Simulation summary

ε-InSe in P-6m2, sheet, 2 layers by PBE+D3(BJ) → cleaving energy 0.30 J m⁻²